DFT results

According to transition-state theory on rev-vdW-DF2//r2SCAN+rVV10, tetrakis(dimethylamido)titanium adsorbed on a full inhibitor layer of (dimethylamino)trimethylsilane (bound by SiMe3(NMe2) + H* → SiC3H9* + C2H7N; 3.4 per nm²) on amorphous TiO<sub>2</sub> film surface with an areal OH density of 4.1/nm² (1.46 nm² periodic slab, gas held at 10 Pa) (remark: not checked against measurements; one patch of a glass that a learned potential made; with estimated vibrations) has a log10 of the equilibrium fractional coverage by the intact molecule, ignoring reactions (250 °C) of -10.1. According to CCSD(T)//ωB97X-D3(BJ), the gas-phase DEA reaction InOF + e⁻ → InF + O⁻ (remark: not checked against measurements) has a thermochemical threshold energy at 0 K of 0.64 eV.